[HISS] interfacial As dangling bond backed by three Ga, with F added, in HfO2/GaAs(110), d = 0.9 Å into GaAs, measured from interface 1 (HfO2 on the upper (110) face of GaAs) (remark: one site in one model; one charge is only metastable; a lower structure may be missing; the passivant also bonds to other atoms; the passivant doesn't stay bonded at the defect; the defect moves or rebonds away from this site; the same calculation in HSE06 missed its lab check): 0/-1 CTL relative to the GaAs VBM = -0.22 eV
[r2SCAN meta-GGA] amorphous In-Ga-Zn oxide (In:Ga:Zn = 4:1:1), O atom (bonded to 3 In and 1 Ga; 2.73 Å from the defect) at an O vacancy (charge +2; the missing O was bonded to 4 In; nearest metals In at 2.0 Å, In at 2.3 Å, In at 2.5 Å, In at 2.6 Å and In at 3.1 Å) (remark: not checked against measurements; a learned potential made the glass; includes a lasting rearrangement of the glass; without the cell's charged background, about 0.2 eV higher per unit of positive charge; with the core hole its sign may differ): ΔE_B(O 1s, initial state) with respect to the pristine-film O average = 0.69 eV, initial-state contribution to the O 1s binding energy shift, referenced to the same atom with no defect present = 0.36 eV
[HSE06 + one-dimensional multiphonon theory] antiferrodistortive TiSrO3, Cu_Ti defect, total magnetic moment 0 μB for q = +1 and 1 μB for q = 0 (remark: a lower electronic state was found; depends on the cell's size; may include a distortion of the host itself; such values missed their lab check badly, and real capture can be far faster): σ_p(T = 300 K) for direct multiphonon capture of a hole at a defect of charge 0 = 1.1e-16 cm², σ_p(T = 150 K) for direct multiphonon capture of a hole at a defect of charge 0 = 8.1e-17 cm², σ_p(T = 450 K) for direct multiphonon capture of a hole at a defect of charge 0 = 1.3e-16 cm², hole capture coefficient C_p at 300 K by direct multiphonon capture, initial charge state 0 = 7e-10 cm³/s, E_a(σ_p) near 300 K, q = 0 before capture = 0.01 eV
[r2SCAN+rVV10] wurtzite-phase ZnO (10-10) surface without adsorbates, etch step *ZnCl + HCl(g) → *ZnCl-Cl + H (on 1 O), where Cl is shared with Zn (HCl splitting its H-Cl bond; once the site has reacted with 1 HCl), lateral cell size: 1.34 nm²: ZPE correction to ΔE_rxn (product relative to separated reactants) = 0.14 eV
[PBEsol with a finer k-mesh on r2SCAN+rVV10 geometries] polar Pca2_1 Hf0.5Zr0.5O2(001) slab between the (110) faces of two molybdenum electrodes shorted together, 8 cation planes, ordered alloy, bcc Mo strained to the film, abrupt single-domain model, polarization relative to cubic fluorite, pointing from bottom to top, one extra H atom between cation planes 7 and 8 from the bottom, one per 79 Å², neutral cell (remark: not checked against measurements): energy to add one H relative to H2 at 0 K, uncorrected = 0.06 eV
[transition-state theory on r2SCAN+rVV10] one W adatom on surface-alloyed Al(111) (top-layer atomic ratio W:Al = 1:3) (remark: not checked against measurements; the adatom is partly embedded, or the surface buckles under it; the added element's arrangement is assumed; the prefactor is assumed, and may be tenfold off): single-path hopping rate in the most favorable direction at 25 °C = 1.1e-23 s⁻¹, single-path hopping rate in the most favorable direction at 100 °C = 2.1e-16 s⁻¹, single-path hopping rate in the most favorable direction at 250 °C = 4.6e-08 s⁻¹, single-path hopping rate in the most favorable direction at 400 °C = 0.0021 s⁻¹
[binary-encounter-Bethe (BEB) theory on G0W0 levels//ωB97X-D3(BJ)] gaseous SiHCl, name: chlorosilylene (remark: not checked against measurements): total electron-impact ionization cross section at 70 eV = 7.58 Å², total electron-impact ionization cross section at 100 eV = 7.03 Å², total electron-impact ionization cross section at 200 eV = 5.19 Å², total electron-impact ionization cross section at 500 eV = 2.88 Å², total electron-impact ionization cross section at 1000 eV = 1.70 Å²
[r2SCAN meta-GGA] cubic nickel silicide (Ni3Si) (space group Pm-3m, #221), vacancy-mediated migration of rhodium, on the Ni sublattice, in a pair with one Ni vacancy (remark: this method missed its lab check; an upper bound): extrinsic diffusion activation energy (fixed vacancy concentration) = 1.07 eV
[r2SCAN+rVV10] α-cristobalite SiO2(101) with 4.9 single silanols per nm², C atom (in C8H21N2Sn; bonded to 3 H and C; one of 3 alike) of the adsorbed product of the step O-H* + Sn(tBu)(NMe2)3 → O-Sn(tBu)(NMe2)2* + HNMe2, coverage 0.61 per nm² (remark: the product may have lower forms): min. C-H bond distance = 1.09 Å, C-H bond length (max) = 1.10 Å, interatomic distance between bonded C atoms = 1.53 Å, perpendicular height above the outermost heavy atom of the adsorbate-free substrate = 1.7 Å
[r2SCAN+rVV10 + harmonic transition-state theory] O vacancy near the interface of amorphous HfO2 on monolayer WSe2, 1.5 Å into the amorphous HfO2 from interface 2, total charge +1, reaction: H in the O vacancy → the vacancy + H on a nearby anion (remark: one path at one site in one model; may include a change elsewhere in the stack; only H's modes are counted; no tunnelling; not checked against measurements): hydrogen-to-deuterium isotope effect on the forward reaction rate at 125 °C = 1.8, hydrogen-to-deuterium isotope effect on the forward reaction rate at 400 °C = 1.6, reverse-rate isotope ratio, H over D, at T = 125 °C = 5.1, reverse-rate isotope ratio, H over D, at T = 400 °C = 2.8
[scalar-relativistic MP2] two-atom system of uncharged La and Re in free space, lowest electronic state found, classical scattering, repulsive part of the potential, vs. center-of-mass energy (remark: not checked against measurements; far from CCSD(T), as second order isn't enough): momentum-transfer cross section at 100 eV = 5.39 Å²
[r2SCAN meta-GGA] Mo_Ti substitutional defect at the (113) twin boundary in C54-type TiSi2, one impurity atom per 0.72 nm², a being the shortest cell edge and c the longest (remark: not checked against measurements; the fracture surfaces are metastable): effect of solute on work of separation, per solute atom, Rice-Wang (positive = cohesion-enhancing, negative = embrittling), ground-state solute site on either fracture surface = -0.01 eV, change in work of separation per unit area (solute at its most stable site on either fracture surface) = 0.00 J m-2, ΔE_seg,surf vs substitutional site in bulk TiSi2, most stable site on either fracture surface, negative if bound = -0.05 eV
[r2SCAN meta-GGA] Ga-Zn-O in the amorphous phase (Ga:Zn at. ratio 2:1), O atom (bonded to 2 Ga and 1 Zn; 2.59 Å from the defect) at interstitial H (charge -1; as H on metal; nearest metals Ga at 1.6 Å, Ga at 2.5 Å, Ga at 2.9 Å, Ga at 3.0 Å and Ga at 3.2 Å) (remark: not checked against measurements; a learned potential made the glass; usually not the lowest form at this charge; without the cell's charged background, about 0.2 eV higher per unit of positive charge; with the core hole its sign may differ): ΔE_B(O 1s, initial state) with respect to the pristine-film O average = -0.21 eV, initial-state contribution to the O 1s binding energy shift, referenced to the same atom with no defect present = -0.63 eV
[PBEsol on r2SCAN geometries] H-terminated Si(111) with 5.2 H per nm² replaced by Cl, one impact of a neutral 25 eV Ar atom, perpendicular incidence, path 1.16 Å from Cl lying 2.0 Å above the top and 1.16 Å from Si lying 0.1 Å below the top, slab temperature 0 K (remark: not checked against measurements; one trajectory, not a mean): net energy change of the relaxed slab plus any departed species at rest, relative to the pristine slab and the free projectile = 4.33 eV
[PBEsol on rescaled r2SCAN geometries] tetragonal niobium arsenide (NbAs) (space group I41md, #109), free-standing 0.68 nm thick (112) film, 6 atomic layers thick, different top and bottom surfaces, ordered adsorption of O (3.2 atoms/nm²) on the Nb-terminated top only, conduction along [11-1] at 300 K (remark: not checked against measurements; functionals differ widely on its moments): ballistic conductance normalised to width = 2.36 G₀/nm, ballistic conductance normalised to cross-sectional area = 0.271 ×10¹⁵ S/m², ballistic conductance per unit area normalised by its bulk value = 8.33, conductivity relative to bulk at the same constant relaxation time = 4.79, fraction of the adsorbate-free film's ballistic conductance along the same lattice direction = 0.647
[r2SCAN-D4/SMD//B3LYP-D4] breaking of the W-O bond in a cluster model of WO3, WO2(OH)-OWO2OH, on reaction with HF in the aqueous phase, 1 M etchant, 6 more waters treated explicitly, bond from the metal to the incoming group forms first (remark: this method missed its lab check; the change with temperature is unreliable; the metal has fewer neighbors than in many solids, so may react far more easily than its film; the metal may hold too few waters; ωB97M-V's barriers on metals are below measured ones; forms with a further bridge, which can be much lower, were left out): common logarithm of the transition-state theory (TST) rate per bond per second in 1 molar etchant at 80 °C = 4.7
[r2SCAN meta-GGA] polar orthorhombic HfO2 (space group Pca21, #29), H_i–Y_Hf pair, charge 0, C1 symmetry, atom: the defect's H, with 1 O and 2 Hf as neighbours: largest eigenvalue of the on-site force-constant matrix (all other atoms held fixed) = 45.1 eV/Å², on-site force constant along the intermediate principal axis (all other atoms fixed) = 3.29 eV/Å², smallest eigenvalue of the on-site force-constant matrix with all other atoms held fixed = 1.89 eV/Å², harmonic zero-point energy difference (H minus D) = 91 meV
[RPBE on r2SCAN+rVV10 geometries] MFM capacitor at V = 0 (film: Pca21 HfO2 (001), both electrodes: HfN (111) with Hf termination), 8 cation layers thick, HfN (NaCl structure) strained to the film's in-plane lattice, single-domain state, abrupt interfaces, polarization zero at cubic fluorite (remark: the same calculation in HSE06 missed its lab check; the electrode is strained by up to 5.8%): electron Schottky barrier height with polarization pointing away from the interface = 1.02 eV, electron Schottky barrier height with polarization pointing toward the interface = 1.74 eV, hole injection barrier at the electrode from which the polarization points away = 3.57 eV, p-type SBH (polarization into the interface) = 2.86 eV
[DD-PBE0 on r2SCAN geometries] an extra Sn atom in amorphous InGaZnO4, charge +4, mean over cells (remark: not checked against measurements; a learned potential made the glass; a lower path may be missing): overall barrier to travel 10 Å from the most stable position = 3.43 eV
[r2SCAN on HSE06 geometries] A-La2O3, V_O–Y_La pair, charge +1, spin 1/2, on the O site with 6 La at a mean 2.73 Å, about Cs symmetry, nucleus: La with 6 O at 2.30 to 2.72 Å, with the most spin, mean of 2 alike: net unpaired spin inside the atomic Voronoi polyhedron = 0.127 electrons
[r2SCAN meta-GGA] ordered Hf0.5Zr0.5O2 (space group Pc, #7), La_Zr–C_O pair, alloy with ordered site occupancies, energetically preferred defect structure taken separately for each charge (remark: not checked against measurements): relaxation volume for q = +1, E_F at the VBM = 16.0 Å3, relaxation volume ΔV_rel of the +1 charge state, Fermi energy at the conduction band edge = 18.1 Å3, rate of change of the formation energy with equibiaxial tensile strain in (001), charge +1, Fermi level at the top of the valence band = -390 meV/%, ∂E_form/∂ε for [100] uniaxial loading with free lateral relaxation, tensile strain positive, charge +1, Fermi energy at the VBM = -243 meV/%
[rev-vdW-DF2//r2SCAN+rVV10] amorphous Si2N2O with 1.7 × 10¹⁴ NH2/cm², 3.4 × 10¹⁴ OH/cm² and 3.4 × 10¹⁴ NH/cm², etch step (*NH)2(*O)SiF + HF(g) + H2O(g) → (*NH)(*O)SiF2 + *NH2 + H2O(g) (HF breaking the Si-N back bond, with H2O as the proton's relay), reactant geometry at the Si center: r(Si-F) = 1.59 Å, r(Si-O) = 1.64 Å, r(Si-N) = 1.69, 1.71 Å, the 1.71 Å bond dissociates, in-plane cell area 1.18 nm² (remark: r2SCAN+rVV10 missed its lab check on barriers; a higher saddle may lie on the way; a proton is already shared or passed in the adsorbed state; its edge-sharing tetrahedra may be unusually reactive; one patch of a glass that a learned potential made; one site of one small amorphous model; the surface is metastable, as it has a lower form): activation energy E_a with respect to the adsorbed reactant state = 1.21 eV
[LAK on r2SCAN geometries] amorphous Ga2O3, O atom (bonded to 3 Ga; 2.55 Å from the defect) at an O vacancy holding one H (charge -1; as H on metal; the missing O was bonded to 3 Ga; nearest metals Ga at 1.5 Å, Ga at 1.8 Å, Ga at 2.2 Å, Ga at 3.3 Å and Ga at 3.4 Å) (remark: such values missed their lab check; a learned potential made the glass; metals trap two of the electrons): ¹⁷O quadrupolar coupling constant C_Q = 4.13 MHz
[ωB97M-V/SMD//B3LYP-D4] the transition state in the aqueous oxidation of the Ge-H bond of GeH3-H by H2SO5, 3 further explicit waters, etchant at 1 mol/L, its parts already together, one-step oxidation; at this point: Ge-O forms, H-O forms, Ge-H breaks, O-O breaks and H transfer (remark: probably too high, as this functional overestimates saddles with a long O-O bond): Wiberg index of the scissile Ge–H bond to the leaving group = 0.66, IAO partial charge of the central Ge = 0.47 e, IAO atomic charge on the departing H atom = 0.01 e, Ge-O WBO (bond being formed) = 0.11
[PBEsol ΔSCF on r2SCAN+rVV10 geometries] Ru(0001), with a full layer of H in fcc hollows, C atom (bonded to 3 H and C; one of 6 alike) of intact adsorbed SiH2(NHtBu)2, coverage 0.63 per nm² (remark: its lab check passed, but had no case like this; at best metastable, as a reacted form is lower; the hole is probably overscreened in this small cell; a charge-transfer final state, so the main line may lie higher): C 1s core-level binding energy (CLBE, Fermi-level reference, aligned to one measured peak) = 284.96 eV
[PBE0-D3(BJ)/SMD//B3LYP-D4] the aqueous cleavage of the Ge-Ge bond of Ge(GeH3)(OH)2-GeH3 (a cluster model of germanium) by water, 6 further explicit waters, in pure water, direct path with no adduct (remark: this method missed its lab check; the change with temperature is unreliable; ωB97M-V's barriers for Ge and SiGe are far above those from measured etch rates): log₁₀(k_TST/s⁻¹) per bond (pure H₂O, 80 °C) = -6.9, log₁₀(k_TST/s⁻¹) per bond (pure H₂O, 160 °C) = -5.1
[transition-state theory on PBEsol with r2SCAN+rVV10's prefactor] single Sb adatom at a type-A step edge (square microfacet) of Cu(111) (remark: the same calculation in r2SCAN+rVV10 missed its lab check on barriers; the prefactor is assumed, and may be tenfold off; only a scale, as the barrier is under 3 kT): per-path rate constant for interlayer exchange down the step at 400 °C = 1.3e+11 s⁻¹
[DFT (PBEsol)] bare Si0.25Ge0.75(001)-2×1, band of the Si-H stretch of SiH2 bonded to C and Si (2 modes per cell) at the reacting site after the step SiH3CH3(g) → SiH2CH3* + H* (at the two atoms of one dimer (bare Si and bare Si)), slab model with a cell area of 2.5 nm² (remark: not checked against measurements; the product may have lower forms; rough, from few k-points): IR intensity per cell summed over both in-plane directions = 210 km/mol
[LAK on r2SCAN geometries] In-Ga-O in the amorphous phase (In:Ga at. ratio 1:5), O atom (bonded to 3 Ga at 1.88 to 1.91 Å) (the lower in coupling of 2 such), no defects, quench #5 (remark: such values missed their lab check; a learned potential made the glass): ¹⁷O quadrupolar coupling constant C_Q = 5.51 MHz
[HSE06 on r2SCAN+rVV10 geometries] antipolar orthorhombic (Pbca) ZrO2 with Ca on 6.25% of the cation sites and compensating vacancies on 3.12% of the O sites, clamped to the polar phase's (111) plane at +2% biaxial strain, in its own lowest orientation, one quasi-random Zr30Ca2O62 cell (remark: not checked against measurements): calculated VBM–CBM gap (counting any defect levels) = 5.23 eV
[PBEsol on HSE06 geometries] Si3N4 on polar-face Al0.25Ga0.75N, N vacancy (charge +1; 0.8 Å into the Al0.25Ga0.75N from the interface at the N face (000-1) of Al0.25Ga0.75N; nearest its centre are Si at 1.7 Å, Ga at 1.9 Å and Ga at 2.0 Å) in a stack (remark: atoms' shifts narrowly missed their lab check; one small model of the interface): defect-induced N 1s core-level binding energy shift (initial-state approximation, single atom at 3.3 Å from the defect centre, lower-valued of 2 groups there) = 0.53 eV, defect-induced chemical shift of the nitrogen 1s binding energy (initial state, one atom, higher-valued of 2 environments at 3.3 Å from the defect centre) = 0.66 eV
[ωB97M-V/SMD//B3LYP-D4 with no outer waters] the aqueous conversion of [Cu(C5H8NO2)(H2O)4]⁺ (octahedral, doublet, ligand bound by 1 amine N and 1 carboxyl O) to [Cu(C5H8NO2)(H2O)2]⁺ (square planar, doublet, ligand bound by 1 amine N and 1 carboxyl O), balanced by liquid water; ligand, in any protonation state: L-prolinate (remark: not checked against measurements): standard Gibbs energy change at 25 °C = 6.2 kJ mol⁻¹